{"formula": "orthorhombic AuBiSn", "sg": "Fddd, No. 70", "xc": "PBEsol", "formation energy from the elements [eV/atom]": -0.06}
{"formula": "hexagonal AsCo", "sg": "P63/mmc, No. 194", "xc": "PBEsol", "formation energy from the elements [eV/atom]": -0.34, "lab value": "AsCo (Pnma): formation enthalpy -40.6 kJ/mol (298.15 K)"}
{"formula": "Cu4Al3", "sg": "Immm", "xc": "HSE06", "remark": "doubtful: it relaxed to a cell whose proportions differ from the given one's by over 8%", "formation energy from the elements [eV/atom]": -0.18}
{"formula": "monoclinic Bi2O8TaV", "sg": "P2/c, No. 13", "xc": "SCAN+rVV10", "remark": "doubtful: it includes the strain energy of another functional's geometry", "formation energy from the elements [eV/atom]": -2.18}
{"formula": "tetragonal Ag2LiSbSe4", "sg": "I-42m, No. 121", "xc": "HSE06", "formation energy from the elements [eV/atom]": -0.43}
{"formula": "monoclinic BaO8SrZr3", "sg": "Cm, No. 8", "xc": "PBEsol", "formation energy from the elements [eV/atom]": -3.34}
{"formula": "Cs2AgIrCl6", "sg": "Fm-3m", "xc": "r2SCAN", "formation energy from the elements [eV/atom]": -1.35}
{"formula": "Ti2Fe2RhPdAl2", "sg": "P-4m2", "xc": "mBEEF", "remark": "doubtful: it includes the strain energy of another functional's geometry", "formation energy from the elements [eV/atom]": -0.79}
{"formula": "orthorhombic Ba2HfS4", "sg": "Pbam, No. 55", "xc": "LDA", "remark": "doubtful: it includes the strain energy of another functional's geometry", "formation energy from the elements [eV/atom]": -2.13}
{"formula": "triclinic As3Fe2P5Si8", "sg": "P1, No. 1", "case": "ordering with P1 symmetry, 42% of pairs unlike", "xc": "PET-OMat-S (machine-learned potential)", "formation energy from the elements [eV/atom]": -0.21}
{"formula": "monoclinic CMn2Sc2Si2", "sg": "C2/m, No. 12", "case": "ferromagnetically ordered", "xc": "rMS-RPBEl", "remark": "doubtful: it includes the strain energy of another functional's geometry", "formation energy from the elements [eV/atom]": -0.58}
{"formula": "Fe5Ga", "sg": "P4/mmm", "xc": "PBEsol", "formation energy from the elements [eV/atom]": -0.04}